Y,Gd-codoped t-Hf0.5Zr0.5O2 (P42/nmc) with 6.25% Y and 6.25% Gd on the cation sublattice and 3.12% of O sites vacant for charge compensation, stress-free, one quasi-random Hf14Zr14Y2Gd2O62 cell
functional: r²SCAN
remark: not checked against measurements; the tetragonal cell is distorted, and is tetragonal only on average; nearer to cubic than to tetragonal
direction-averaged optical permittivity: 4.79

ZrO2, tetragonal, S.G. P42/nmc, 6.25% of cation sites occupied by Ge, clamped to the polar phase's (001) plane at -3% biaxial strain, in its own lowest orientation, one quasi-random Zr30Ge2O64 cell
functional: r²SCAN+rVV10
remark: not checked against measurements
direction-averaged optical permittivity: 5.00

monoclinic (P21/c) ZrO2 with Bi on 18.8% of the cation sites and compensating vacancies on 4.69% of the O sites, stress-free, one quasi-random Zr26Bi6O61 cell
functional: r²SCAN
remark: not checked against measurements
direction-averaged optical permittivity: 5.12

polar orthorhombic (Pca21) HfO2 with La on 12.5% of the cation sites, Ce on 6.25% of the cation sites and compensating vacancies on 3.12% of the O sites, stress-free, one quasi-random Hf26La4Ce2O62 cell
functional: GGA-PBEsol
remark: not checked against measurements; the polar phase is strongly distorted
direction-averaged optical permittivity: 5.26

Hf0.5Zr0.5O2:Mg (Pca2₁, 9.38% cation-site substitution, 4.69% of O sites vacant for charge balance), stress-free, one quasi-random Zr15Hf14Mg3O61 cell
functional: r²SCAN+rVV10
remark: not checked against measurements
direction-averaged optical permittivity: 4.69

P21/c HfO2 with 3.12% of the cations replaced by Al and 3.12% by V, stress-free, one quasi-random Hf30AlVO64 cell
functional: HSE06
remark: not checked against measurements
direction-averaged optical permittivity: 4.31

monoclinic (P21/c) ZrO2 with Sr on 3.12% of the cation sites and compensating vacancies on 1.56% of the O sites, stress-free, one quasi-random Zr31SrO63 cell
functional: r²SCAN+rVV10
remark: not checked against measurements
direction-averaged optical permittivity: 4.83

t-ZrO2:Sr (P42/nmc) with 3.12% Sr on the cation sublattice and 1.56% charge-compensating V_O on the O sublattice, clamped to the polar phase's (111) plane at +3% biaxial strain, in its own lowest orientation, one quasi-random Zr31SrO63 cell
functional: r²SCAN
remark: not checked against measurements; the tetragonal cell is distorted, and is tetragonal only on average
direction-averaged optical permittivity: 4.89

titanium-doped HfO2, monoclinic P21/c polymorph, 9.38% cation-site doping, stress-free, one quasi-random Hf29Ti3O64 cell
functional: HSE06
remark: not checked against measurements
direction-averaged optical permittivity: 4.40

polar orthorhombic (Pca21) Hf0.5Zr0.5O2 with Ba on 6.25% of the cation sites and compensating vacancies on 3.12% of the O sites, stress-free, one quasi-random Hf15Zr15Ba2O62 cell
functional: r²SCAN
remark: not checked against measurements
direction-averaged optical permittivity: 4.80

monoclinic (P21/c) HfO2 with Al on 12.5% of the cation sites and compensating vacancies on 3.12% of the O sites, with the dopants clustered on neighbouring sites, stress-free, Hf28Al4O62 cell
functional: GGA-PBEsol
remark: not checked against measurements
direction-averaged optical permittivity: 4.74

cation-anion co-doped m-HfO2 (P21/c), Y on 6.25% of cation sites, F on 3.12% of anion sites, stress-free, one quasi-random Hf30Y2O62F2 cell
functional: r²SCAN+rVV10
remark: not checked against measurements
direction-averaged optical permittivity: 4.48

tetragonal (P42/nmc) ZrO2 with Y on 6.25% of the cation sites and compensating vacancies on 1.56% of the O sites, clamped to the polar phase's (111) plane at -3% biaxial strain, in its own lowest orientation, one quasi-random Zr30Y2O63 cell
functional: LDA
remark: not checked against measurements
direction-averaged optical permittivity: 5.48

t-Hf0.5Zr0.5O2:Pb (P42/nmc) with 3.12% Pb on the cation sublattice and 1.56% charge-compensating V_O on the O sublattice, stress-free, one quasi-random Zr16Hf15PbO63 cell
functional: r²SCAN+rVV10
remark: not checked against measurements; the cell is held, and may deform if free
direction-averaged optical permittivity: 4.99

Hf0.5Zr0.5O2, tetragonal, S.G. P42/nmc, 25% of cation sites occupied by Ge, stress-free, one quasi-random Hf12Zr12Ge8O64 cell
functional: r²SCAN+rVV10
remark: not checked against measurements; the tetragonal cell is distorted, and is tetragonal only on average; the cell is held, and may deform if free
direction-averaged optical permittivity: 4.70

HfO2:In (Pca2₁, 12.5% cation-site substitution, 3.12% of O sites vacant for charge balance), stress-free, one quasi-random Hf28In4O62 cell
functional: r²SCAN+rVV10
remark: not checked against measurements
direction-averaged optical permittivity: 4.65

undoped tetragonal ZrO2 (P42/nmc) with charge-uncompensated vacancies on 1.56% of O sites, stress-free, Zr32O63 cell
functional: r²SCAN
remark: not checked against measurements
direction-averaged optical permittivity: 5.27

monoclinic (P21/c) Hf0.5Zr0.5O2 with In on 6.25% of the cation sites and Ta on 6.25% of the cation sites, stress-free, one quasi-random Hf14Zr14In2Ta2O64 cell
functional: HSE06
remark: not checked against measurements
direction-averaged optical permittivity: 4.42

t-HfO2:Sr (P42/nmc) with 3.12% Sr on the cation sublattice and 1.56% charge-compensating V_O on the O sublattice, clamped to the polar phase's (001) plane at -3% biaxial strain, in its own lowest orientation, one quasi-random Hf31SrO63 cell
functional: GGA-PBEsol
remark: not checked against measurements; the tetragonal cell is distorted, and is tetragonal only on average
direction-averaged optical permittivity: 5.10

La,Ti-codoped t-ZrO2 (P42/nmc) with 6.25% La and 3.12% Ti on the cation sublattice and 1.56% of O sites vacant for charge compensation, stress-free, one quasi-random Zr29La2TiO63 cell
functional: HSE06
remark: not checked against measurements; the tetragonal cell is distorted, and is tetragonal only on average
direction-averaged optical permittivity: 4.70

Pca2_1 ZrO2:(Gd,Si) with 12.5% Gd and 6.25% Si on the cation sublattice and 3.12% charge-compensating V_O on the O sublattice, stress-free, one quasi-random Zr26Gd4Si2O62 cell
functional: r²SCAN+rVV10
remark: not checked against measurements; the polar phase is strongly distorted
direction-averaged optical permittivity: 4.79

monoclinic (P21/c) HfO2 with Sc on 3.12% of the cation sites and H on 1.56% of the anion sites, stress-free, one quasi-random Hf31ScO63H cell
functional: GGA-PBEsol
remark: not checked against measurements
direction-averaged optical permittivity: 4.95

HfO2, tetragonal, S.G. P42/nmc, 12.5% of cation sites occupied by Si, stress-free, one quasi-random Hf28Si4O64 cell
functional: r²SCAN
remark: not checked against measurements; the tetragonal cell is distorted, and is tetragonal only on average; the cell is held, and may deform if free
direction-averaged optical permittivity: 4.49

O-deficient, Dy-doped monoclinic Hf0.5Zr0.5O2 (P21/c), 12.5% of cation sites holding Dy and 3.12% of O sites empty for charge neutrality, stress-free, one quasi-random Hf14Zr14Dy4O62 cell
functional: HSE06
remark: not checked against measurements
direction-averaged optical permittivity: 4.27